With HISS, we obtain for the Fe_Al defect in Al1 O1 Y3 in R-3m (1 in 7) an average DOS within approximately ±0.4 eV of the Fermi level of 0.476 states/eV per atom, a spin polarization P close to the Fermi level of -2.98 % and a maximum local spin moment of 3.252 μ_B.

With PET-OMat-S (machine-learned potential), we obtain for C1 Hf2 Ni1 in Cmcm a V/N of 14 Å³ per atom.

With hybrid DFT (HSE06), we obtain for the (0001) facet of Pd2 Pt3 Zn4 in P-3m1 (8.0 Å film) (remark: doubtful) an average DOS within approximately ±0.2 eV of the Fermi level of 0.207 states/eV per atom.

With DFT-PBEsol, we obtain for Ge2 Hf1 Ta3 in Fmm2 a calculated bandgap of 0.0 eV.

Calculations on As3 Bi1 La4 O4 Ti2 Zn2 in Fmm2 with DFT-PBEsol yield a V/N of 19 Å³ per atom.

Calculations on the Hf_Ti defect (site 1 of 3) in Ga2 N3 Ti5 in R-3m (6.67% Hf) with v2-sregTM yield an average DOS within approximately ±0.4 eV of the Fermi level of 0.460 states/eV per atom.

Calculations on the (010) facet of Ag1 Cs1 Se4 in P2_12_12_1 (8.9 Å film) with DFT (r2SCAN) (remark: doubtful: the cell's symmetry or starting geometry may have kept it from a lower structure) yield an E_surf of 0.3 J/m2.

With DFT-PBEsol, we obtain for Ga2 S2 Te1 in Cc a ΔE_f of -0.5 eV per atom.

Calculations on Y4SnC2Bi in P-6m2 with hybrid DFT (HSE06) (remark: doubtful: it includes the strain energy of another functional's geometry) yield a ΔE_f of -0.7 eV per atom.

With BLYP, we obtain for a (0001) film of Ag3 Mg1 (about 7 Å thick, with Cd for the outermost Ag) a calculated bandgap of 0.0 eV.

Calculations on Cl6 Mg1 V2 in C2/m with DFT (LDA) (remark: not the ground state) yield a maximum local spin moment of 2.820 μ_B.

With DFT-PBEsol, we obtain for F4 Nb3 O8 Ta1 in Pmm2 a ΔE_f of -2.9 eV per atom.

With DFT-PBEsol, we obtain for a (110) film of Cl6 Cs2 Na1 Ti1 (about 11 Å thick) an average DOS within approximately ±0.2 eV of the Fermi level of 0.621 states/eV per atom, a spin polarization P close to the Fermi level of 100 % and a maximum local spin moment of 1.008 μ_B.

With PET-MAD-S 1.6+D3(BJ) (machine-learned potential), we obtain for Br4 Fr5 I1 in Immm (remark: doubtful: it relaxed to a cell whose proportions differ from the given one's by over 8%) a ΔE_f of -2.0 eV per atom.

With DFT (LDA), we obtain for Al1 Co1 Rh1 Zn1 in F-43m (remark: doubtful: it includes the strain energy of another functional's geometry) a ΔE_f of -0.5 eV per atom.

With DFT (r2SCAN), we obtain for the (100) facet of Ba1 Fe1 La1 O4 in I4mm (3.8 Å film) an ionization potential (IP) of 4.3 eV.

With PET-OMat-S (machine-learned potential), we obtain for the (100) facet of B1 Fe1 in Cmcm (8.5 Å film) an E_surf of 3.2 J/m2.

Calculations on Cu substituting for Ag (site 1 of 2) in Pd12Ag3Ga in P4/mmm (1 in 6) with optPBE-vdW yield an average DOS within approximately ±0.4 eV of the Fermi level of 0.938 states/eV per atom.

With PET-OMat-S (machine-learned potential), we obtain for the (11-20) facet of Cu1 In1 Sn1 in R-3m (6.7 Å film) an E_surf of 0.5 J/m2.

Calculations on a neutral Cl interstitial in elpasolite Cs2NaLaCl6 in Fm-3m (30-atom cell) with DFT-PBEsol yield a total spin magnetic moment of the cell of 1 μ_B.

Calculations on LaNiGa3 in I-4m2 with DFT-PBEsol yield a V/N of 18 Å³ per atom.

Calculations on the V_Cl^{×} defect in Bi1 Cl6 Mg1 Rb1 in P312 (27-atom cell) with hybrid DFT (HSE06) yield a calculated width of the largest electronic gap close to E_F of 2.279 eV, a calculated E_LUMO − E_HOMO of 1.871 eV, a total spin magnetic moment of the cell of 1 μ_B and a maximum local spin moment of 0.440 μ_B.

With hybrid DFT (HSE06), we obtain for the (001) facet of Cu1 Se1 Te1 in P2_13 (9.4 Å film) a work function of 5.3 eV.

With DFT (LDA), we obtain for the (001) facet of In1 Sn1 Zr1 in Cmcm (10.4 Å film) (remark: doubtful: it includes the strain energy of another functional's geometry) an E_surf of 1.4 J/m2.